Computed values

InSn (space group Imma, #74) / r2SCAN (remark: doubtful: the k-mesh, or the interpolation on it, may be too coarse) / N(E) within ~0.4 eV of E$_{F}$: 0.457 states/eV per atom
Al$_{2}$Sc$_{5}$N$_{7}$ (space group R$\bar{3}$m, #166) / MACE-MPA-0 (machine-learned potential) / wavenumber of the lowest-lying optical phonon at the Brillouin zone centre (negative if imaginary): 90.91 cm-1